Calculated properties

LiSr2(CN2)Br3 (space group Fd-3m) by r2SCAN => average on-site force constant of Li 16 N/m, average on-site force constant of Sr 86 N/m, average on-site force constant of C 887 N/m, average on-site force constant of N 501 N/m, average on-site force constant of Br 38 N/m
PtP2O6F2 (space group P-3), electrons by r²SCAN+SOC (remark: The electrons are so heavy that they may hop rather than move in bands, which the calculation assumes) => Seebeck coefficient α for a doping density of 1e+18/cm³ at 900 K -892 uV/K, Seebeck coefficient α for a doping density of 1e+19/cm³ at 900 K -693 uV/K, Seebeck coefficient α for a doping density of 1e+20/cm³ at 900 K -494 uV/K, Seebeck coefficient α for a doping density of 1e+21/cm³ at 900 K -295 uV/K
BaGa2Ge2O8 (space group P21/c), at 600 K by r2SCAN => third-order anharmonic force in classically sampled thermal configurations as a percent of the harmonic force 23, four-phonon share of heat-carrying phonon scattering in per cent 26, percentage of κ_lat carried by phonon coherences 37
As4GeSiZn2 (space group I-4), at a temperature of 300 K by r2SCAN => median heat-carrier MFP 250 nm, median phonon group velocity (heat-carrying modes) 2.6 km/s, median relaxation time τ of the heat carriers 70 ps
BaCu2S2 (space group I4/mmm) by r2SCAN => position of the strongest Raman peak 82 cm⁻¹, strongest Raman peak area as % of total spectral area 48, Raman scattering efficiency S of the strongest mode 8200 ×10⁻⁹ per cm per sr, spectrally integrated Raman efficiency (all bands) 17000 ×10⁻⁹ per cm per sr, isotropic average of the electronic dielectric tensor 8.38
Tl4HgI6 (space group P4/mnc) by r²SCAN+rVV10 => average vibrational frequency of the thallium atoms 37 cm⁻¹, average vibrational frequency of the mercury atoms 51 cm⁻¹, average vibrational frequency of the iodine atoms 67 cm⁻¹
S2SrTe (space group C2/c) by HSE06+SOC => 900 K intrinsic carrier concentration 3.7e+16 per cm³
Ca2FN2 (space group C2/c), conduction-band electrons by HSE06+SOC => Seebeck coefficient α for a doping density of 1e+18/cm³ at 300 K 0 uV/K, Seebeck coefficient α for a doping density of 1e+19/cm³ at 300 K 0 uV/K, Seebeck coefficient α for a doping density of 1e+20/cm³ at 300 K 0 uV/K, Seebeck coefficient α for a doping density of 1e+21/cm³ at 300 K 1 uV/K